Simulation summary

[HSE06 on r²SCAN geometries] amorphous multicomponent oxide with In, Ga and Zn cations in a mole ratio of 2:1:2, O atom (neighbours Ga at 1.85 Å (which has 4 O), Zn at 2.02 Å (4 O), In at 2.23 Å (4 O), In at 2.34 Å (6 O); 2.58 Å from the defect) at an O vacancy (charge +1; the missing O was bonded to 1 In, 1 Ga and 1 Zn; nearest metals In at 2.1 Å, Zn at 2.2 Å, Ga at 2.5 Å, Zn at 3.4 Å and Zn at 3.5 Å) (remark: not checked against measurements; a learned potential made the glass; it may ionize in a larger cell; this form is never the stable one in HSE06): oxygen-17 isotropic hyperfine coupling (HFC) = -53.9 MHz, principal value of A(¹⁷O) with the smallest magnitude = -43.4 MHz, ¹⁷O hyperfine principal value (intermediate in magnitude) = -43.5 MHz, ¹⁷O hyperfine tensor eigenvalue of greatest magnitude = -74.7 MHz
[DFT (r2SCAN)] In-Zn-O in the amorphous phase (In:Zn at. ratio 1:2), O atom (neighbours Zn at 2.08 Å (which has 5 O), Zn at 2.09 Å (4 O), In at 2.12 Å (5 O), In at 2.12 Å (6 O); 2.42 Å from the defect) at interstitial H (charge 0; as H on metal; nearest metals Zn at 1.8 Å, Zn at 1.8 Å, Zn at 1.9 Å, Zn at 2.8 Å and In at 3.2 Å) (remark: a learned potential made the glass; this form is never the stable one in HSE06): oxygen-17 isotropic hyperfine coupling (HFC) = -30.4 MHz, principal value of A(¹⁷O) with the smallest magnitude = -16.3 MHz, ¹⁷O hyperfine principal value (intermediate in magnitude) = -16.4 MHz, ¹⁷O hyperfine tensor eigenvalue of greatest magnitude = -58.6 MHz
[DFT (r2SCAN)] amorphous In-Ga-Zn oxide (In:Ga:Zn = 1:2:1), O atom (neighbours Zn at 1.91 Å (which has 4 O), Ga at 1.93 Å (4 O), Zn at 2.14 Å (5 O), In at 2.15 Å (6 O); 3.28 Å from the defect) at an O vacancy (charge +1; the missing O was bonded to 1 In, 1 Ga and 1 Zn; nearest metals Ga at 2.0 Å, Zn at 2.0 Å, In at 2.9 Å, Ga at 3.1 Å and Ga at 3.2 Å) (remark: not checked against measurements; a learned potential made the glass; this form is never the stable one in HSE06): oxygen-17 isotropic hyperfine coupling (HFC) = -25.6 MHz, principal value of A(¹⁷O) with the smallest magnitude = -17.8 MHz, ¹⁷O hyperfine principal value (intermediate in magnitude) = -17.8 MHz, ¹⁷O hyperfine tensor eigenvalue of greatest magnitude = -41.1 MHz
[HSE06 on r²SCAN geometries] Ga-Zn-O in the amorphous phase (Ga:Zn at. ratio 1:5), O atom (neighbours Zn at 1.93 Å (which has 3 O), Zn at 1.95 Å (4 O), Zn at 2.00 Å (4 O), Zn at 2.14 Å (5 O); 3.65 Å from the defect) at an O vacancy (charge +1; the missing O was bonded to 5 Zn; nearest metals Zn at 2.2 Å, Zn at 2.2 Å, Zn at 2.3 Å, Zn at 2.4 Å and Zn at 2.7 Å) (remark: not checked against measurements; a learned potential made the glass; it may ionize in a larger cell; this form is never the stable one in HSE06): oxygen-17 isotropic hyperfine coupling (HFC) = -39.0 MHz, principal value of A(¹⁷O) with the smallest magnitude = -30.3 MHz, ¹⁷O hyperfine principal value (intermediate in magnitude) = -30.7 MHz, ¹⁷O hyperfine tensor eigenvalue of greatest magnitude = -56.1 MHz
[LAK on r²SCAN geometries] amorphous Ga-Zn oxide (Ga:Zn = 1:1), O atom (neighbours Ga at 1.80 Å (which has 4 O), Ga at 1.81 Å (3 O); 3.43 Å from the defect) at an O vacancy holding one H (charge 0; as H on metal; the missing O was bonded to 1 Ga and 3 Zn; nearest metals Zn at 1.7 Å, Zn at 2.0 Å, Ga at 2.2 Å, Zn at 2.7 Å and Ga at 3.3 Å) (remark: not checked against measurements; a learned potential made the glass; this form is never the stable one in HSE06): oxygen-17 isotropic hyperfine coupling (HFC) = -38.4 MHz, principal value of A(¹⁷O) with the smallest magnitude = -19.9 MHz, ¹⁷O hyperfine principal value (intermediate in magnitude) = -20.0 MHz, ¹⁷O hyperfine tensor eigenvalue of greatest magnitude = -75.3 MHz
[DFT (r2SCAN)] amorphous Ga2O3, O atom (neighbours Ga at 1.82 Å (which has 3 O), Ga at 1.87 Å (4 O), Ga at 1.99 Å (5 O); 3.69 Å from the defect) at interstitial H (charge 0; as a hydroxyl; nearest metals Ga at 2.2 Å, Ga at 2.6 Å, Ga at 2.7 Å, Ga at 2.7 Å and Ga at 2.7 Å) (remark: not checked against measurements; a learned potential made the glass; this form is never the stable one in HSE06): oxygen-17 isotropic hyperfine coupling (HFC) = -65.8 MHz, principal value of A(¹⁷O) with the smallest magnitude = -54.8 MHz, ¹⁷O hyperfine principal value (intermediate in magnitude) = -55.2 MHz, ¹⁷O hyperfine tensor eigenvalue of greatest magnitude = -87.3 MHz
[LAK on r²SCAN geometries] amorphous multicomponent oxide with In, Ga and Zn cations in a mole ratio of 2:1:1, O atom (neighbours In at 2.05 Å (which has 5 O), In at 2.10 Å (5 O), In at 2.12 Å (4 O); 2.32 Å from the defect) at an O vacancy (charge +1; the missing O was bonded to 3 In; nearest metals In at 1.8 Å, In at 2.1 Å, In at 2.3 Å, In at 3.1 Å and Ga at 3.3 Å) (remark: not checked against measurements; a learned potential made the glass; it may ionize in a larger cell; this form is never the stable one in HSE06): oxygen-17 isotropic hyperfine coupling (HFC) = -88.0 MHz, principal value of A(¹⁷O) with the smallest magnitude = -82.0 MHz, ¹⁷O hyperfine principal value (intermediate in magnitude) = -82.0 MHz, ¹⁷O hyperfine tensor eigenvalue of greatest magnitude = -101 MHz
[HSE06 on r²SCAN geometries] Ga-Zn-O in the amorphous phase (Ga:Zn at. ratio 1:2), O atom (neighbours Ga at 1.86 Å (which has 4 O), Zn at 1.99 Å (3 O), Zn at 2.00 Å (4 O), Zn at 2.03 Å (3 O); 2.91 Å from the defect) at an O vacancy (charge +1; the missing O was bonded to 4 Zn; nearest metals Zn at 1.8 Å, Zn at 2.2 Å, Zn at 2.2 Å, Zn at 2.5 Å and Zn at 3.3 Å) (remark: not checked against measurements; a learned potential made the glass; it may ionize in a larger cell; this form is never the stable one in HSE06): oxygen-17 isotropic hyperfine coupling (HFC) = -149 MHz, principal value of A(¹⁷O) with the smallest magnitude = -142 MHz, ¹⁷O hyperfine principal value (intermediate in magnitude) = -142 MHz, ¹⁷O hyperfine tensor eigenvalue of greatest magnitude = -165 MHz
[DFT (r2SCAN)] amorphous In-Ga-Zn oxide (In:Ga:Zn = 1:3:2), O atom (neighbours Ga at 1.78 Å (which has 3 O), Zn at 1.96 Å (5 O), Zn at 2.03 Å (4 O); 3.0 Å from the defect) at an O vacancy (charge +1; the missing O was bonded to 1 In and 3 Ga; nearest metals Ga at 1.6 Å, Ga at 1.8 Å, Ga at 2.3 Å, In at 2.4 Å and Ga at 3.2 Å) (remark: not checked against measurements; a learned potential made the glass; this form is never the stable one in HSE06): oxygen-17 isotropic hyperfine coupling (HFC) = -30.3 MHz, principal value of A(¹⁷O) with the smallest magnitude = -11.4 MHz, ¹⁷O hyperfine principal value (intermediate in magnitude) = -11.6 MHz, ¹⁷O hyperfine tensor eigenvalue of greatest magnitude = -67.8 MHz
[LAK on r²SCAN geometries] In-Ga-O in the amorphous phase (In:Ga at. ratio 1:1), O atom (neighbours Ga at 1.87 Å (which has 3 O), Ga at 1.94 Å (5 O), In at 2.27 Å (5 O); 3.38 Å from the defect) at an O vacancy (charge +1; the missing O was bonded to 1 In and 2 Ga; nearest metals Ga at 1.9 Å, Ga at 2.0 Å, In at 2.5 Å, In at 2.9 Å and Ga at 3.2 Å) (remark: not checked against measurements; a learned potential made the glass; it may ionize in a larger cell; this form is never the stable one in HSE06): oxygen-17 isotropic hyperfine coupling (HFC) = -40.3 MHz, principal value of A(¹⁷O) with the smallest magnitude = -28.6 MHz, ¹⁷O hyperfine principal value (intermediate in magnitude) = -29.1 MHz, ¹⁷O hyperfine tensor eigenvalue of greatest magnitude = -63.3 MHz
[DFT (r2SCAN)] amorphous InGaZnO4, O atom (neighbours Ga at 1.83 Å (which has 4 O), Zn at 1.89 Å (4 O), Zn at 2.20 Å (4 O), In at 2.30 Å (6 O); 2.82 Å from the defect) at an O vacancy holding two H (charge +1; as two H on metals; the missing O was bonded to 1 Ga and 2 Zn; nearest metals Zn at 1.7 Å, Zn at 2.6 Å, Ga at 3.5 Å, Zn at 3.5 Å and Zn at 3.5 Å) (remark: a learned potential made the glass; this form is never the stable one in HSE06): oxygen-17 isotropic hyperfine coupling (HFC) = -23.7 MHz, principal value of A(¹⁷O) with the smallest magnitude = -16.0 MHz, ¹⁷O hyperfine principal value (intermediate in magnitude) = -16.2 MHz, ¹⁷O hyperfine tensor eigenvalue of greatest magnitude = -38.9 MHz
[DFT (r2SCAN)] amorphous multicomponent oxide with In, Ga and Zn cations in a mole ratio of 1:1:2, O atom (neighbours Ga at 1.79 Å (which has 3 O), Zn at 1.96 Å (4 O), Zn at 2.00 Å (4 O); 2.65 Å from the defect) at an O vacancy (charge +1; the missing O was bonded to 2 Ga and 1 Zn; nearest metals Ga at 1.6 Å, Ga at 2.0 Å, Zn at 2.3 Å, Zn at 3.5 Å and Ga at 3.6 Å) (remark: not checked against measurements; a learned potential made the glass; this form is never the stable one in HSE06): oxygen-17 isotropic hyperfine coupling (HFC) = -33.3 MHz, principal value of A(¹⁷O) with the smallest magnitude = -19.2 MHz, ¹⁷O hyperfine principal value (intermediate in magnitude) = -20.0 MHz, ¹⁷O hyperfine tensor eigenvalue of greatest magnitude = -60.6 MHz